compound; space group; method; relative mass increase Δm/m0 for the first Ni uptake step [%]
Ba₃GaO₅; I4/mcm, tetragonal; r2SCAN meta-GGA; 3.5